DFT results

| Crystal | Space group | Theory | Theoretical E$_{g}$ [eV] |
|---|---|---|---|
| orthorhombic ordered KAuSe$_{0.5}$S$_{1.5}$ | Amm2 | DFT (r2SCAN) | 1.20 |